An ultrathin sheet of Ca2SnSe6O was studied in PBEsol+D3(BJ) (remark: doubtful), where its CBM depth below vacuum equals 4.49 eV.
Within r2SCAN+D3(BJ), an ultrathin sheet of ordered Mg0.5Zn0.5Cl2 is found to have a CBM depth below vacuum of 2.81 eV.
An ultrathin sheet of CaH2O2 (+0.75% in-plane biaxial strain) was studied in LDA, where its CBM depth below vacuum equals 0.76 eV.
Within vdW-DF-cx, an ultrathin sheet of arsenic (As) is found to have a CBM depth below vacuum of 3.83 eV.
Within LAK, an ultrathin sheet of lead selenide (PbSe) (+4.8% in-plane biaxial strain) is found to have a CBM depth below vacuum of 3.02 eV.
Within RPBE, an ultrathin sheet of HfSSe is found to have a CBM depth below vacuum of 4.85 eV.
An ultrathin sheet of ordered TiS0.5Se1.5 (using the Sn2SSe3 cell parameters) was studied in PBEsol, where its CBM depth below vacuum equals 5.32 eV.
Within HSE06@PBE, an ultrathin sheet of Sb2SeTe2 (-0.5% in-plane biaxial strain) is found to have a CBM depth below vacuum of 4.12 eV.
Within LDA, an ultrathin sheet of germanium monoxide (GeO) is found to have a CBM depth below vacuum of 3.77 eV.
Within PBE+D3(BJ), a sheet of BiSb3S6 (-0.8% biaxial strain in its plane) is found to have a CBM depth below vacuum of 4.96 eV.
An ultrathin sheet of molybdenum disulfide (MoS2) (uniaxial Δa/a0 = +2% at fixed transverse dimensions, with a the shortest lattice vector) was studied in PBE, where its CBM depth below vacuum equals 4.44 eV.
Within SCAN, an ultrathin sheet of Pt3TeSSe4 (uniaxial strain of +1.6% parallel to the shortest primitive vector) (remark: doubtful) is found to have a CBM depth below vacuum of 4.57 eV.
An ultrathin sheet of GeBiSbTe4 was studied in r2SCAN (remark: doubtful), where its CBM depth below vacuum equals 4.80 eV.
An ultrathin sheet of SnSiS2Se2 (+2.4% in-plane biaxial strain) was studied in PBEsol+D3(BJ) (remark: doubtful), where its CBM depth below vacuum equals 5.58 eV.
An ultrathin sheet of ordered GaSe0.5S0.5 (+3% in-plane biaxial strain) was studied in MS2 (remark: doubtful), where its CBM depth below vacuum equals 3.93 eV.
Within HSE06@PBE, a sheet of Sn3ZnO4 (+1.5% biaxial strain in its plane) (remark: doubtful) is found to have a CBM depth below vacuum of 2.50 eV.
Within PBE0@PBE, a sheet of GaAlTe2 (-0.8% biaxial strain in its plane) (remark: doubtful) is found to have a CBM depth below vacuum of 3.05 eV.
An ultrathin sheet of zirconium disulfide (ZrS2) was studied in PBE, where its CBM depth below vacuum equals 5.27 eV.
Within LDA, a sheet of Hf3Se5Te is found to have a CBM depth below vacuum of 5.18 eV.
A sheet of WSSe (-1% biaxial strain in its plane) was studied in PBE (remark: doubtful), where its CBM depth below vacuum equals 3.25 eV.
An ultrathin sheet of Mo3SSe5 was studied in HSE06@PBE (remark: doubtful), where its CBM depth below vacuum equals 3.40 eV.
An ultrathin sheet of BiSbS3 (-0.8% in-plane biaxial strain) was studied in HSE06@PBE (remark: doubtful), where its CBM depth below vacuum equals 5.04 eV.
An ultrathin sheet of InSbSeTe2 was studied in HSE06, where its CBM depth below vacuum equals 4.83 eV.
A sheet of GaSbSe3 was studied in HSE06@PBE (remark: doubtful), where its CBM depth below vacuum equals 4.29 eV.
Within HSE06, an ultrathin sheet of ordered GaTe0.5Se0.5 (uniaxial strain of +3% parallel to the shortest primitive vector) (remark: doubtful) is found to have a CBM depth below vacuum of 4.26 eV.
An ultrathin sheet of AsSc3SeTe5 was studied in r2SCAN, where its CBM depth below vacuum equals 4.76 eV.
Within HSEsol, an ultrathin sheet of ordered In0.5Ga0.5S (using the InGaSe2 cell parameters) is found to have a CBM depth below vacuum of 4.82 eV.
An ultrathin sheet of InTeI was studied in HSE06@PBE, where its CBM depth below vacuum equals 3.97 eV.
An ultrathin sheet of HfZrO3Te (uniaxial Δa/a0 = +2% at fixed transverse dimensions, with a the shortest lattice vector) was studied in PBEsol (remark: doubtful), where its CBM depth below vacuum equals 4.22 eV.
An ultrathin sheet of AsP (+0.75% in-plane biaxial strain) was studied in HSE06@PBE, where its CBM depth below vacuum equals 3.59 eV.
Within TPSS, a sheet of W2S3Se (+0.75% biaxial strain in its plane) (remark: doubtful) is found to have a CBM depth below vacuum of 3.60 eV.
Within PBEsol, an ultrathin sheet of SnBrI (using the PbBrI cell parameters) (remark: doubtful) is found to have a CBM depth below vacuum of 4.29 eV.